Computed values

1. Br-transfer step from adsorbed BBr2 to the Mo(321) surface, BBr2* → BBr* + Br*: rev-vdW-DF2 TS Br···B distance (bond cleavage) 2.35 Å, magnitude of the TS imaginary frequency with the slab atoms held fixed 113 cm^-1, Bader charge on the adsorbate in the transition state (net) -0.95 e, ZPE correction to Ea,fwd -0.01 eV